Within LDA, hafnium monosilicide (Cmmm) is found to have a density of electronic states g(E) within roughly 0.2 eV on either side of the Fermi level of 0.474 states/eV per atom and an average band velocity magnitude at E_F of 4.935 10⁵ m/s. Ni3Co5 (Cmmm) (+1.5% uniaxial strain along [100]) was studied in PBEsol, where its density of electronic states g(E) within roughly 0.2 eV on either side of the Fermi level equals 1.107 states/eV per atom, its spin polarization around the Fermi energy equals -72.57 %, its highest spin moment of any atom equals 1.647 μ_B, its strain energy E_s equals 1.369 meV per atom and its longitudinal stress in uniaxial tension (+) or compression (−) equals 2.774 GPa. Within PBEsol, Pt3Ag4 (Imm2) is found to have a density of electronic states g(E) within roughly 0.2 eV on either side of the Fermi level of 0.602 states/eV per atom. Within rev-vdW-DF2, GeSiC (P-3m1) is found to have a density of electronic states g(E) within roughly 0.2 eV on either side of the Fermi level of 0.187 states/eV per atom. Within PBEsol, Co2NiTi (P4/mmm) is found to have a density of electronic states g(E) within roughly 0.2 eV on either side of the Fermi level of 0.945 states/eV per atom, an average band velocity magnitude at E_F of 2.384 10⁵ m/s, a highest spin moment of any atom of 0.874 μ_B, a MAE (positive for easy axis) of 0.026 meV per atom, a MAE per unit volume (positive for easy-axis anisotropy) of 0.370 MJ/m³ and a μ_orb of the most magnetic element of 0.049 μ_B. Within LDA, TlGaFe6 (P4/mmm) is found to have a density of electronic states g(E) within roughly 0.2 eV on either side of the Fermi level of 0.563 states/eV per atom, a spin polarization around the Fermi energy of -14.67 %, a highest spin moment of any atom of 2.387 μ_B, a MAE (positive for easy axis) of 0.049 meV per atom, a MAE per unit volume (positive for easy-axis anisotropy) of 0.651 MJ/m³ and a μ_orb of the most magnetic element of 0.071 μ_B. MoW2 (Cmcm) (+2.4% biaxial strain in the (001) plane, other dimensions held) was studied in PBEsol, where its density of electronic states g(E) within roughly 0.2 eV on either side of the Fermi level equals 0.522 states/eV per atom, its strain energy E_s equals 37.47 meV per atom and its average of the two in-plane principal stresses (tension taken as positive) equals 15.06 GPa. Within BLYP, Hg2CdTe3 (P-3m1) (remark: doubtful) is found to have a density of electronic states g(E) within roughly 0.2 eV on either side of the Fermi level of 0.597 states/eV per atom. ZnFe2RuC (P4/mmm) was studied in BLYP, where its density of electronic states g(E) within roughly 0.2 eV on either side of the Fermi level equals 0.669 states/eV per atom, its spin polarization around the Fermi energy equals -71.00 % and its highest spin moment of any atom equals 1.926 μ_B. Zr3Te4 (R-3m) was studied in rev-vdW-DF2, where its density of electronic states g(E) within roughly 0.2 eV on either side of the Fermi level equals 0.993 states/eV per atom. Within r2SCAN, In3Ni2 (P-3m1) (-1.2% uniaxial strain along [0001]) is found to have a density of electronic states g(E) within roughly 0.2 eV on either side of the Fermi level of 0.322 states/eV per atom and a longitudinal stress in uniaxial tension (+) or compression (−) of -2.192 GPa. Within r2SCAN, Ti2ZrSi2 (P4/mbm) is found to have a density of electronic states g(E) within roughly 0.2 eV on either side of the Fermi level of 0.744 states/eV per atom. Within r2SCAN+SOC, Al3Ru2 (I4/mmm) (at 2.5 GPa) is found to have a density of electronic states g(E) within roughly 0.2 eV on either side of the Fermi level of 0.233 states/eV per atom. Within r2SCAN+SOC, NbSnPtTe6 (R3) (-1% biaxial strain in the (0001) plane) is found to have a density of electronic states g(E) within roughly 0.2 eV on either side of the Fermi level of 0.447 states/eV per atom. CrMo3WC5 (Amm2) was studied in LAK, where its density of electronic states g(E) within roughly 0.2 eV on either side of the Fermi level equals 0.203 states/eV per atom. ordered BaSn0.5Ge0.5O3 (P4/mmm) (+2.4% biaxial strain in the (001) plane, other dimensions held) was studied in optB86b-vdW, where its density of electronic states g(E) within roughly 0.2 eV on either side of the Fermi level equals 0.208 states/eV per atom.